We ran HSE06 hybrid DFT on a Tb<sub>Sr</sub> center in SrSi<sub>7</sub>N<sub>10</sub> (space group Pc) (remark: further charges may be stable; 4f levels left out) and found that its (0/1+) charge transition level above the VBM is 3.99 eV, its (0/1+) charge transition level below the CBM is 1.33 eV, its (1-/0) charge transition level above the VBM is 4.38 eV, its (1-/0) charge transition level below the CBM is 0.94 eV, its (3-/1-) charge transition level above the VBM is 4.53 eV and its (3-/1-) charge transition level below the CBM is 0.80 eV.